Simulation summary

symmetric Σ25 (430) [001] tilt grain boundary of FCC Rh
functional: DFT-PBEsol
remark: not checked against measurements
separation work: 4.47 J m-2

fragmentation of a free LuS molecule into Lu⁺ + S⁻ by inelastic electron scattering
functional: ωB97M-V//ωB97X-D3(BJ)
remark: not checked against measurements
0 K thermochemical threshold energy: 8.13 eV

H–Si(100)(2×1) with one Si–H bond per dimer atom, F atom (bonded to Si of the surface; one of 2 alike) of reacted XeF2 (split into Xe (with no bond to the surface) and 2 × F (on Si)), surface concentration Γ = 0.85 nm⁻²
functional: PBEsol ΔSCF on r²SCAN+rVV10 geometries
remark: its lab check passed, but had no case like this; other products may be lower
F 1s binding energy (referenced to the vacuum level of the adsorbate-free surface, calibrated to one measured line): 690.20 eV

substitutional Co on the Si site at the Si-terminated CoSi2(111)/N-terminated WC-type TaN(0001) coincidence interface, substituting on the most compressed Si site, one antisite atom per 0.86 nm², matched at 7:12 surface cells, rotated by 10.9°, TaN strained by -2.2% and -2.2%
functional: DFT (r2SCAN)
remark: not checked against measurements; an idealized interface, with no sites tried inside the TaN; a lower structure may exist; the clean interface may be only metastable
bulk-to-segregation-site energy difference for the solute, substitutional in bulk CoSi2 as reference (negative = exothermic segregation): -0.03 eV